* hydroxylated monoclinic ZrO2 (-111) facet with 4.5 μ-OH groups per nm², Si atom (in Cl3Si; bonded to 3 Cl, and to O of the surface) of the adsorbed product of the step O-H* + SiCl4 → O-SiCl3* + HCl, adsorbate coverage of 0.75 per nm²: HSE06 ΔSCF on r2SCAN+rVV10 geometries (remark: not checked against measurements; the product may have lower forms) E_B(Si 2p3/2) − E_B(Si 2p3/2 of Si bonded to 4 Cl in gas-phase SiCl4) -2.17 eV
* F out-diffusion at Si-terminated CoSi2(111), 2.0 at./nm² of F, subsurface-to-surface migration between the most stable sites, starting depth up to 2.58 Å: rev-vdW-DF2 (remark: not checked against measurements; the thin clean slab is slightly more stable with its upper planes slid; the saddle leads to a state with a displaced host atom) overall ΔE‡ (no ZPE correction) 0.92 eV, zero-point vibrational energy (ZPVE) correction to the barrier height -0.02 eV, attempt frequency ν_0 (T = 300 °C) 5.9e+12 s⁻¹